Calculated properties

Calculations on monoclinic TiZr2HfSi4 (Pm) with MACE-MPA-0 (machine-learned potential) yield a formation energy from the elements of -0.86 eV per atom.
Calculations on K2HgO2 (I4/mmm) with MACE-MPA-0 (machine-learned potential) yield a formation energy from the elements of -1.18 eV per atom.
With GGA-PBE, we obtain for TiMo (Pm-3m) a calculated bandgap of 0.00 eV.
Calculations on trigonal AlGaNAs (P3m1) with PBEsol+D3(BJ) (remark: doubtful: it includes the strain energy of another functional's geometry) yield a formation energy from the elements of -0.32 eV per atom.
Calculations on trigonal Sn2ZrHfS4Se4 (P3m1) with rev-vdW-DF2 yield a cell volume per atom of 24.5 Å3/atom.
With GGA-PBE, we obtain for α-MnTe (P63/mmc) (+0.5% uniaxial strain parallel to [1-100]) a unit cell dimension a of 4.101 Å, a unit cell dimension c of 6.394 Å, a ρ_calc of 6.529 g cm⁻³, an average nearest-neighbor distance of 2.851 Å, a distance from tellurium to the closest atom in its first coordination shell of 2.851 Å and a maximum distance from Te to its first-shell neighbors of 2.859 Å. Measurements on unstrained MnTe (NiAs type, P63/mmc) find a = 4.12, c = 6.69 Å. Measurements on unstrained MnTe (hexagonal, P63/mmc) find a density of 6 g/cm³ (298 K).
With rigid-ion Morse (force field), we obtain for ilmenite-type SnZnO3 ((10-10) biaxial strain, ε = -0.5%) a strain energy of 0.474 meV/atom and a half-trace of the in-plane stress tensor (compression negative) of -1.337 GPa.
With GGA-PBE, we obtain for tetragonal ZnEu2Se3 (I4/mmm) a cell volume per atom of 26.7 Å3/atom.